First-principles data

Crystal & Symmetry & Functional & Spectral reflectance R(λ) at 450 nm [%] & Spectral reflectance R(λ) at 550 nm [%] & Spectral reflectance R(λ) at 633 nm [%] & Spectral reflectance R(λ) at 650 nm [%] \\
\hline
orthorhombic Cu$_7$Ga$_5$Zr & Imm2, orthorhombic & DFT (r2SCAN) & 54 & 55 & 61 & 61 \\
orthorhombic CaMg$_6$Y & Amm2, orthorhombic & DFT (r2SCAN) & 61 & 68 & 74 & 74 \\
orthorhombic ordered Hf$_{0.5}$Zr$_{0.5}$Sn$_2$ & Amm2, orthorhombic & DFT (r2SCAN) & 55 & 55 & 55 & 56 \\
Ir2CuZn8 & Immm & DFT (r2SCAN) & 56 & 58 & 62 & 63 \\
Sc6Ge2SbS3 & C2/m & DFT (r2SCAN) & 39 & 43 & 43 & 42 \\
trigonal Ga$_6$PdPt$_2$ & P$\bar{3}$m1, trigonal & DFT (r2SCAN) & 39 & 71 & 82 & 83 \\
orthorhombic Ag$_4$Ba$_3$Zn$_4$ & Immm, orthorhombic & DFT (r2SCAN) & 68 & 67 & 69 & 70 \\
tetragonal AuCuSn & I4/mmm, tetragonal & DFT (r2SCAN) & 69 & 77 & 79 & 79 \\
SmCo2P2 & I4/mmm & DFT (r2SCAN) & 43 & 48 & 48 & 49 \\
orthorhombic Al$_5$Cu$_3$La$_2$ & Ibam, orthorhombic & DFT (r2SCAN) & 55 & 51 & 51 & 50 \\
orthorhombic B$_2$Os$_2$Sm & Fddd, orthorhombic & DFT (r2SCAN) & 43 & 52 & 54 & 54 \\
tetragonal AlNbZr$_2$ & P4/mmm, tetragonal & DFT (r2SCAN) & 60 & 52 & 52 & 53 \\